DFT results

Task: estimate the r2SCAN meta-GGA result for LaTiSbO6 [#149].
Answer: density 5.48 g/cm³, energy above competing phases 8 meV/atom and cohesive energy 5.98 eV/atom

Task: estimate the HSE06 hybrid DFT result for Lu2O2(O2) [#14].
Answer: calculated band gap 6.09 eV

Task: estimate the r2SCAN meta-GGA result for NiAs-type VP.
Answer: formation energy -0.92 eV per atom
As measured, it has a formation enthalpy of -255.2 kJ/mol, or -1.322 eV/atom (298 K).

Q: What does r2SCAN+rVV10 give for the (131) surface of BeCdAs4 [F222] (remark: may be polar)?
A: The surface energy is 0.70 J/m².

Q: What does r2SCAN meta-GGA give for Ca3LaIn4 [R-3m]?
A: The magnetic moment is 0.00 μB per atom.

Task: estimate the Boltzmann equation in PET-MAD, on a structure that the potential relaxed and DFT didn't result for SrPo [#194] (temperature: 300).
Answer: share of the lattice thermal conductivity that is tunnelling between modes at 300 K by the Boltzmann equation in a learned potential 4.64 %, share of the heat-carrying phonons' scattering that is by four-phonon collisions at 300 K by the Boltzmann equation in a learned potential 9.1 %, free path beyond which half of the heat is carried at 300 K by the Boltzmann equation in a learned potential 23.6 nm, lattice thermal conductivity along a at 300 K by the Boltzmann equation in a learned potential 2.60 W/(m K), lattice thermal conductivity along b at 300 K by the Boltzmann equation in a learned potential 2.60 W/(m K) and lattice thermal conductivity along c at 300 K by the Boltzmann equation in a learned potential 2.88 W/(m K)

Task: estimate the DFT (PBEsol) result for the (010) surface of PbGa2O4 [Pnma].
Answer: surface energy 0.13 J/m²

Task: estimate the DFT (PBEsol) result for TiRe2Al [Fm-3m].
Answer: volume 14.4 Å³ per atom

Task: estimate the r2SCAN meta-GGA result for LiLuTi2O6 [#62].
Answer: magnetic moment 0.00 μB per atom

Task: estimate the isotropic Eliashberg theory in PBEsol result for AlB2 [#191].
Answer: superconducting temperature by isotropic Eliashberg theory 1.4 K

Task: estimate the optB86b-vdW result for AuPbBi [#129].
Answer: magnetic moment 0.00 μB per atom

Q: What does linear response in r2SCAN give for LiMgTi2TaC2O3 [R3m]?
A: The electron-phonon coupling λ in r2SCAN is 0.41.

Q: What does r2SCAN+rVV10 give for TmCuZnS3 [#160]?
A: The shear modulus is 39 GPa and the Young's modulus is 101 GPa.

Task: estimate the r2SCAN meta-GGA result for TiMo2C3 [P-3m1].
Answer: bulk modulus 318 GPa

Q: What does HSE06 with spin-orbit coupling where it matters, averaged at 300 K, over all directions give for Ba3MgCd5As6 [#119] (carriers: both)?
A: The mean hole mass in HSE06 is 0.20 mₑ.

Q: What does DFT (PBEsol) give for Ta3Os [#123]?
A: The bulk modulus is 259 GPa.